Calculated properties

formula & space group & method & result \\
\hline
Ca2 Ge1 P1 Pt6 & Pmmn & r2SCAN meta-GGA & unsigned quadrupole coupling constant (QCC) of Ge 31.8 MHz; highest zero-field quadrupole resonance frequency of the Ge nuclei 5.26 MHz; zz component of the P electric-field-gradient tensor in its principal axis system -0.63 ×10²¹ V/m²; asymmetry parameter of the electric field gradient at P 0.87 \\
Co1 Ta1 Ti1 & Fmmm & r2SCAN meta-GGA & unsigned quadrupole coupling constant (QCC) of Ta 1528 MHz; highest zero-field quadrupole resonance frequency of the Ta nuclei 325 MHz; zz component of the Co electric-field-gradient tensor in its principal axis system 2.39 ×10²¹ V/m²; asymmetry parameter of the electric field gradient at Co 0.63; unsigned quadrupole coupling constant (QCC) of Co 24.3 MHz; highest zero-field quadrupole resonance frequency of the Co nuclei 4.99 MHz \\
Br4 Cs2 I2 Pd1 & I4/mmm & r²SCAN+rVV10 & unsigned quadrupole coupling constant (QCC) of I 1990 MHz; highest zero-field quadrupole resonance frequency of the I nuclei 597 MHz; zz component of the Br electric-field-gradient tensor in its principal axis system 41.1 ×10²¹ V/m²; asymmetry parameter of the electric field gradient at Br 0.02; unsigned quadrupole coupling constant (QCC) of Br 307 MHz; highest zero-field quadrupole resonance frequency of the Br nuclei 153 MHz \\
Hf1 Pd9 Sb2 & P4/mmm & r2SCAN meta-GGA & unsigned quadrupole coupling constant (QCC) of Sb 44.0 MHz; highest zero-field quadrupole resonance frequency of the Sb nuclei 13.2 MHz \\
Ti2GaN & P63/mmc & r2SCAN meta-GGA & unsigned quadrupole coupling constant (QCC) of Ga 60.6 MHz; highest zero-field quadrupole resonance frequency of the Ga nuclei 30.3 MHz; zz component of the N electric-field-gradient tensor in its principal axis system 0.16 ×10²¹ V/m²; asymmetry parameter of the electric field gradient at N 0.00; unsigned quadrupole coupling constant (QCC) of N 0.081 MHz; highest zero-field quadrupole resonance frequency of the N nuclei 0.061 MHz \\
dicalcium ruthenate (Ca2RuO4) & I4/mmm & r2SCAN meta-GGA & unsigned quadrupole coupling constant (QCC) of Ru 17.5 MHz; highest zero-field quadrupole resonance frequency of the Ru nuclei 5.26 MHz \\
La2Pt3CuSb4 & P-4m2 & r2SCAN meta-GGA & unsigned quadrupole coupling constant (QCC) of Cu 9.79 MHz; highest zero-field quadrupole resonance frequency of the Cu nuclei 4.90 MHz \\
Be1 Hf1 & Cmcm & r2SCAN meta-GGA & unsigned quadrupole coupling constant (QCC) of Be 0.450 MHz; highest zero-field quadrupole resonance frequency of the Be nuclei 0.225 MHz \\